[Boltzmann transport with scattering in proportion to the density of states (r2SCAN's bands fitted to HSE06's, with spin-orbit coupling)] RhSbTe (No. 198), temperature: 600, bands: hse06, doping: 19: thermoelectric power for 10¹⁹ electrons/cm³ at 600 K in the DOS scattering model = -441 uV/K, thermopower at 600 K for 10¹⁹ cm⁻³ hole doping with a scattering rate proportional to the density of states = 374 uV/K
[Boltzmann transport with scattering in proportion to the density of states (r2SCAN's bands fitted to HSE06's, with spin-orbit coupling)] CdAlSbTe (No. 160), temperature: 600, bands: hse06, doping: 19: thermoelectric power for 10¹⁹ electrons/cm³ at 600 K in the DOS scattering model = -154 uV/K, thermopower at 600 K for 10¹⁹ cm⁻³ hole doping with a scattering rate proportional to the density of states = 199 uV/K
[scattering in proportion to the density of states in r2SCAN with spin-orbit coupling] RbSn (No. 142), temperature: 600, doping: 19: thermoelectric power for 10¹⁹ electrons/cm³ at 600 K in the DOS scattering model = -382 uV/K, thermopower at 600 K for 10¹⁹ cm⁻³ hole doping with a scattering rate proportional to the density of states = 277 uV/K
[Boltzmann transport with scattering in proportion to the density of states (r2SCAN's bands fitted to HSE06's, with spin-orbit coupling)] SrCa(O2)2 (No. 123), temperature: 600, bands: hse06, doping: 19: thermoelectric power for 10¹⁹ electrons/cm³ at 600 K in the DOS scattering model = -310 uV/K, thermopower at 600 K for 10¹⁹ cm⁻³ hole doping with a scattering rate proportional to the density of states = 538 uV/K
[Boltzmann transport with scattering in proportion to the density of states (r2SCAN's bands fitted to HSE06's, with spin-orbit coupling)] Y2CSe (No. 166), temperature: 600, bands: hse06, doping: 19: thermoelectric power for 10¹⁹ electrons/cm³ at 600 K in the DOS scattering model = -254 uV/K, thermopower at 600 K for 10¹⁹ cm⁻³ hole doping with a scattering rate proportional to the density of states = 176 uV/K
[Boltzmann transport with scattering in proportion to the density of states (r2SCAN's bands fitted to HSE06's, with spin-orbit coupling)] CdI2-type SiS2, temperature: 600, bands: hse06, doping: 19: thermoelectric power for 10¹⁹ electrons/cm³ at 600 K in the DOS scattering model = -431 uV/K, thermopower at 600 K for 10¹⁹ cm⁻³ hole doping with a scattering rate proportional to the density of states = 511 uV/K
[Boltzmann transport with scattering in proportion to the density of states (r2SCAN's bands fitted to HSE06's, without spin-orbit coupling)] BiGa2S4 (No. 126), temperature: 600, bands: hse06, doping: 19: thermoelectric power for 10¹⁹ electrons/cm³ at 600 K in the DOS scattering model = -591 uV/K, thermopower at 600 K for 10¹⁹ cm⁻³ hole doping with a scattering rate proportional to the density of states = 475 uV/K
[Boltzmann transport with scattering in proportion to the density of states (r2SCAN's bands fitted to HSE06's, with spin-orbit coupling)] BaZnS2 (No. 62), temperature: 600, bands: hse06, doping: 19: thermoelectric power for 10¹⁹ electrons/cm³ at 600 K in the DOS scattering model = -242 uV/K, thermopower at 600 K for 10¹⁹ cm⁻³ hole doping with a scattering rate proportional to the density of states = 353 uV/K